Relaxed structures from a DFT study of the aqueous cleavage of the Si-O bond of Si(OSiH3)(OH)F-OSiH3 (a cluster model of SiO2) by F⁻ with NH4⁺; 3 further explicit waters, its parts already together

They can include metastable forms and fragments. Learned potentials proposed many of the starting structures.

The reactants' complex (2 F, 17 H, 1 N, 6 O and 3 Si atoms, singlet), relaxed in B3LYP-D4 in a continuum of water:
29
pbc="F F F"
O -1.181 -1.317 -1.825
Si -1.777 -0.931 -0.387
F -3.171 -1.732 -0.265
O -0.834 -1.389 0.837
Si -0.633 -1.725 2.443
O -2.12 0.646 -0.218
Si -2.914 1.937 -0.891
F 1.086 -0.481 -2.392
N 2.339 -1.653 -0.37
O 0.443 1.946 0.93
O 2.322 0.17 1.762
O 0.859 2.031 -1.754
H -0.255 -0.979 -2.095
H -0.57 -0.46 3.209
H -1.776 -2.541 2.916
H 0.628 -2.483 2.591
H -2.695 1.95 -2.356
H -4.361 1.821 -0.599
H -2.365 3.163 -0.276
H 1.869 -1.191 -1.199
H 1.817 -2.494 -0.104
H 3.295 -1.925 -0.619
H 2.365 -0.987 0.441
H -0.434 1.533 0.984
H 0.615 2.013 -0.045
H 1.644 0.845 1.493
H 3.151 0.664 1.849
H 0.984 1.082 -2.032
H 1.667 2.489 -2.027

The products' complex (2 F, 17 H, 1 N, 6 O and 3 Si atoms, singlet), relaxed in B3LYP-D4 in a continuum of water:
29
pbc="F F F"
O -1.341 2.454 -0.771
Si -1.601 1.065 0.132
F -0.03 1.288 0.812
O -1.088 -0.396 -0.516
Si -1.905 -1.585 -1.331
O 0.959 -0.712 2.249
Si 0.177 -2.174 2.154
F -3.175 0.866 -0.553
N 1.7 0.001 -1.288
O 3.407 -0.452 0.954
O 1.125 2.697 -1.978
O -2.227 1.095 1.677
H -2.077 2.687 -1.356
H -2.984 -2.159 -0.494
H -0.907 -2.637 -1.633
H -2.47 -1.083 -2.606
H -1.284 -2.009 2.343
H 0.427 -2.837 0.851
H 0.743 -3.005 3.241
H 0.763 -0.292 -0.957
H 1.632 1.006 -1.568
H 2.394 -0.118 -0.518
H 1.976 -0.568 -2.094
H 3.884 0.321 1.292
H 2.632 -0.556 1.551
H 1.642 3.371 -1.511
H 0.578 0.047 1.747
H -3.188 0.987 1.708
H 0.241 2.7 -1.537

An intermediate (2 F, 17 H, 1 N, 6 O and 3 Si atoms, singlet), relaxed in B3LYP-D4 in a continuum of water:
29
pbc="F F F"
O 1.054 -1.984 0.833
Si 0.908 -0.315 0.91
F 2.621 -0.161 1.158
O 0.596 0.481 2.332
Si 1.53 1.179 3.495
O 1.01 0.583 -0.501
Si 2.231 1.501 -1.139
F -0.777 -0.518 0.646
N -0.89 -0.636 -2.333
O -2.547 1.519 0.479
O -0.352 -3.203 -1.208
O -3.485 0.421 -1.854
H 1.963 -2.304 0.927
H 0.605 1.746 4.506
H 2.409 0.183 4.158
H 2.362 2.274 2.94
H 2.69 2.526 -0.173
H 1.657 2.174 -2.329
H 3.377 0.666 -1.568
H -0.796 -1.624 -2.012
H -1.871 -0.301 -2.204
H -0.625 -0.563 -3.32
H -0.251 -0.06 -1.755
H -1.89 0.81 0.652
H -3.126 1.525 1.256
H -1.121 -3.66 -0.835
H 0.134 -2.842 -0.428
H -4.145 -0.259 -1.648
H -3.27 0.841 -0.985

An intermediate (2 F, 17 H, 1 N, 6 O and 3 Si atoms, singlet), relaxed in B3LYP-D4 in a continuum of water:
29
pbc="F F F"
O -0.312 1.378 -1.039
Si -0.427 -0.133 -1.647
F -0.591 0.392 -3.231
O -1.838 -0.982 -1.638
Si -3.104 -1.284 -2.654
O -0.199 -0.885 0.127
Si -1.389 -1.698 1.005
F 0.956 -0.919 -2.002
N 2.936 1.42 -0.426
O -0.657 1.954 1.567
O 2.095 -0.538 1.126
O 0.985 0.639 3.327
H -0.376 1.519 -0.059
H -2.64 -2.012 -3.859
H -3.762 -0.019 -3.059
H -4.062 -2.126 -1.902
H -2.593 -0.855 1.129
H -0.781 -1.916 2.338
H -1.704 -3 0.385
H 3.485 1.12 -1.235
H 0.748 -0.782 0.547
H 3.461 2.17 0.029
H 2.07 1.829 -0.788
H -0.061 1.534 2.237
H -0.564 2.908 1.705
H 2.506 0.209 0.53
H 2.686 -1.305 1.075
H 1.619 1.215 3.78
H 1.509 0.168 2.636
